Calculated properties

| Formula | Case | Functional | Remark | Result |
|---|---|---|---|---|
| AlN(10-10) (clean surface) | surface Al atom (bonded to 3 N, and to Co of the adsorbate; 0.1 Å above the adsorbate-free surface's top heavy atom) beside reacted dicobalt hexacarbonyl tert-butylacetylene (rearranged), adsorbed at an areal density of 0.59/nm² | PBEsol ΔSCF on r²SCAN+rVV10 geometries | its lab check passed, but had no case like this; its calibration, in a metal, may not carry over; other products may be lower | Al 2p3/2 binding energy (referenced to the vacuum level of the adsorbate-free surface, calibrated to one measured line) 78.47 eV |
| hydroxylated (1-102)-oriented α-Al2O3 slab with 4.1 singly coordinated and 4.1 bridging OH groups per nm² | surface Al atom (bonded to 5 O, and to Cl of the adsorbate; 1.6 Å below the adsorbate-free surface's top heavy atom) beside reacted SiMe3Cl (split into C3H9Si (on O) and Cl (on Al)), adsorbed at an areal density of 0.82/nm² | HSE06 ΔSCF on r²SCAN+rVV10 geometries | its lab check passed, but had no case like this; its calibration, in a metal, may not carry over; other products may be lower | Al 2p3/2 binding energy (referenced to the vacuum level of the adsorbate-free surface, calibrated to one measured line) 79.16 eV |
| adsorbate-free Al (111) facet | surface Al atom (bonded to 8 Al, and to O of the adsorbate; level with the adsorbate-free surface's top heavy atom; one of 2 alike) beside the adsorbed product of the step OMe* → H2C=O* + H* (earlier: OMe is adsorbed alone), adsorbed at an areal density of 0.91/nm² | PBEsol ΔSCF on r²SCAN+rVV10 geometries | its lab check passed, but had no case like this; the product may have lower forms | Al 2p3/2 binding energy (referenced to the Fermi level, calibrated to one measured line) 73.12 eV; Al 2p3/2 relative binding energy (substrate line set to zero) 0.48 eV |